r2SCAN+rVV10 run on Si(100)-(2×1) passivated with one H per dimer atom (two per dimer), etch step (*Si)2(*SiH)SiF + HF(g) + H2O(g) → (*Si)(*SiH)SiF2 + *SiH + H2O(g) (HF breaking the Si-Si back bond, with H2O as the proton's relay), simulation cell with a 1.18 nm² cross-section parallel to the surface (remark: this method missed its lab check on barriers; a higher saddle may lie on the way; the saddle covers only a later part of the step) finished: E(TS) − E(adsorbed state) = 1.23 eV, transition-state energy relative to the separated reactants = 0.31 eV
HSE06-D3(BJ)//r2SCAN+rVV10 with a CCSD(T) cluster correction run on F-terminated α-cristobalite SiO₂(101) (4.9 F nm⁻²), etch step (*O)3SiF + HF(g) + HF(g) → (*O)2SiF2 + *OH + HF(g) (HF breaking the Si-O back bond, with a second HF as the proton's relay), computational cell spanning 1.63 nm² in the surface plane (remark: r2SCAN+rVV10 missed its lab check on barriers) finished: E_act (adsorbed reactants → TS) = 1.21 eV, transition-state energy relative to the separated reactants = 0.67 eV, reverse barrier from the adsorbed products = 0.75 eV
HSE06-D3(BJ)//r2SCAN+rVV10 run on H-covered Si(001)-2×1, with its top two layers of Ge, reaction H* + H* → H2(g) (recombinative desorption; both atoms leave one Ge atom) with both atoms from the first of two neighbouring top atoms that aren't dimerised (GeH-H and GeH-H), cell cross-section 2.36 nm² parallel to the surface (remark: r2SCAN+rVV10 missed its lab check on barriers) finished: E_act = 1.73 eV, reverse barrier from the adsorbed products = 0.70 eV
HSE06-D3(BJ)//r2SCAN+rVV10 run on NH₂/NH-terminated a-Si₃N₄ (4.3 NH₂ nm⁻², 4.3 NH nm⁻²), etch step (*N)2(*NH)Si(NH2) + HF(g) + HF(g) → (*N)(*NH)SiF(NH2) + *NH + HF(g) (HF breaking the Si-N back bond (to *N), with a second HF as the proton's relay), reacting Si initially has N nearest neighbors at 1.71, 1.71, 1.81 and 1.85 Å and loses its bond to the one at 1.81 Å, 1.16 nm² cell (remark: r2SCAN+rVV10 missed its lab check on barriers; a higher saddle may lie on the way; a lower adsorbed state, with the proton already passed, may exist; a proton is already shared or passed in the adsorbed state; its edge-sharing tetrahedra may be unusually reactive; one patch of a glass that a learned potential made; one site of one small amorphous model; the surface is metastable, as it has a lower form) finished: E_act (adsorbed reactants → TS) = 1.49 eV